Calculated properties

[r²SCAN+rVV10] C5H2Br2S3 (P21/c): average electron effective mass = 2.30 m₀